Computed values

With r²SCAN+SOC, we obtain for tetragonal TaHf₃C₂N₂ (P4/mmm, tetragonal) a mean density of states in a window of roughly ±0.2 eV centred on E_F of 0.274 states/eV per atom.
Calculations on tetragonal intermetallic Nb₃IrRu₂ (P4/mmm, tetragonal) with vdW-DF2 yield an E_form of -0.32 eV atom⁻¹.